DFT results

monoclinic B2Ni2Sm (C2/c, no. 15) by DFT-r2SCAN → n(Sm 5d) per atom summed over filled states 2.2, band center ε_5d − EF of occupied Sm states -3.04 eV, n(Ni 3d) per atom summed over filled states 8.7, band center ε_3d − EF of occupied Ni states -2.62 eV, n(B 2p) per atom summed over filled states 2.7, band center ε_2p − EF of occupied B states -3.95 eV
triclinic MnMoO3(SeO3)·H2O (P-1, no. 2) by r²SCAN+U → n(Se 4p) per atom summed over filled states 2.1, centre of gravity of the occupied Se 4p states with respect to the top of the valence band -5.92 eV, n(O 2p) per atom summed over filled states 4.8, centre of gravity of the occupied O 2p states with respect to the top of the valence band -4.12 eV
tetragonal Al3Pt4SnY2 (P-4m2, no. 115) by DFT-r2SCAN → n(Sn 5s) per atom summed over filled states 1.2, band center ε_5s − EF of occupied Sn states -8.45 eV, n(Sn 5p) per atom summed over filled states 2.9, band center ε_5p − EF of occupied Sn states -3.91 eV
orthorhombic La4NSbSn (Cmcm, no. 63) by r²SCAN+rVV10 → n(Sn 5p) per atom summed over filled states 3.1, band center ε_5p − EF of occupied Sn states -1.59 eV, n(Sb 5s) per atom summed over filled states 1.5, band center ε_5s − EF of occupied Sb states -9.41 eV, n(Sb 5p) per atom summed over filled states 3.7, band center ε_5p − EF of occupied Sb states -2.67 eV